NbPt3 (space group Pmmn) by TM → D(E) averaged from about 0.2 eV below to about 0.2 eV above EF 0.602 states/eV per atom